Calculated properties

interstitial H near the interface of nitrided SiO2 on 4H-SiC(11-20), 3.8 Å into the amorphous SiO2 from interface 2, bonded to 1 N at charge +1, bonded to 1 Si at charge -1, Fermi level at the VBM of 4H-SiC, against H2 molecules by HISS (remark: one site in one model; its depth differs with its charge; not checked against measurements) -> formation energy, charge state +1 -1.94 eV
the Al adatom on fcc Al(111), ideal cut by RPBE (remark: not checked against measurements) -> E_f (relative to bulk) 0.82 eV
Cl_i in a-In-Ga-Zn-O (In:Ga:Zn = 1:3:2), vs. ½Cl₂, Fermi level set to the CB edge, relaxed site structure for q = -1: twofold-coordinated chloride, r(Cl–Ga) = 2.40 Å and r(Cl–Zn) = 2.68 Å by HISS (remark: a learned potential made the glass; not checked against measurements; one site in one model) -> formation energy of the defect in the -1 charge state -1.42 eV
atomic N adsorbed on Mo(110) precovered with 23.2 B per nm², 1.12 nm² cell by rev-vdW-DF2 (remark: this method missed its lab check on clean surfaces) -> formation energy w.r.t. NH₃(g) + H₂(g) -0.49 eV, coverage-induced change in adsorption energy from the clean surface (positive if weaker) 0.46 eV
CH₂N adsorbed on the Ni/Si termination of NiSi(111) by rev-vdW-DF2 (remark: this method missed its lab check) -> ΔE_form with CH₄, NH₃ and H₂ gases as the energy reference 0.53 eV
self-trapped holes (peroxide, charge state +2) in amorphous Ga-Zn-O (Ga:Zn = 5:1), localized within a few Å of an O site at the valence band maximum, originally coordinated by one Ga (1.81 Å) and two Zn (1.88, 1.96 Å), Fermi level at the CBM, referenced to the defect-free film by DFT (r2SCAN) (remark: a learned potential made the glass; not checked against measurements, and a related check on crystals missed; one site in one model; the holes would rather be in the valence band) -> formation energy of the defect in the +2 charge state 4.97 eV
adsorbed CH₃CH₂CH on the Si-terminated (011) facet of IrSi (axes chosen so that b < a < c) by RPBE//rev-vdW-DF2 (remark: the same calculation in rev-vdW-DF2 missed its lab check) -> formation energy w.r.t. CH₄(g) + H₂(g) 2.81 eV
CH₃CHC/RuAl(100) (Al-terminated) by r²SCAN+rVV10//rev-vdW-DF2 (remark: the same calculation in rev-vdW-DF2 missed its lab check) -> formation energy w.r.t. CH₄(g) + H₂(g) 3.93 eV
Ti(HBr)(NH₂)Br adsorbed on the N/Ti termination of TiN(100) by rev-vdW-DF2 (remark: this method missed its lab check; some starts fell apart, so it may be short-lived) -> formation energy referenced to solid Ti and gas-phase HBr, NH₃ and H₂ -3.34 eV
F on O's site in amorphous In-Ga-Zn oxide (In:Ga:Zn = 5:1:3), at an O site originally bonded to Ga at 1.85 Å, Zn at 1.94 Å, Zn at 1.95 Å, Fermi level at the conduction band minimum, against ½F2 and ½O2 by HSE06 (relaxed in HSE06) (remark: a learned potential made the glass; not checked against measurements; one site in one model) -> formation energy of the defect in the +1 charge state -0.50 eV, formation energy of the defect in the -1 charge state 0.64 eV
Ru(CH2C(CH)CH2)(CO)3 adsorbed on Ru(0001) by RPBE//rev-vdW-DF2 (remark: the same calculation in rev-vdW-DF2 missed its lab check; a ligand is bound by another atom than usual) -> formation energy referenced to solid Ru and gas-phase CH₄, H₂O and H₂ 9.63 eV
CH₃N(C)CH₂CNCH₃ adsorbed on the Co(0001) surface by optB88-vdW//rev-vdW-DF2 (remark: the same calculation in rev-vdW-DF2 missed its lab check) -> ΔE_form with CH₄, NH₃ and H₂ gases as the energy reference 4.92 eV